Computed values

1. wurtzite AlN in P63mc, Ge on Al's site next to Zn on Al's site, charge -1, spin 1/2, about C1 symmetry, nucleus: N with 3 Al at 1.87 to 1.89 Å and 1 Ge at 2.00 Å, 2.0 Å from the atom with the most spin: r2SCAN on HSE06 geometries (remark: this charge is never the stable one) quadrupole coupling eQVzz/h of ¹⁴N 1.45 MHz, net spin on the atom (in its Voronoi cell) 0.130 electrons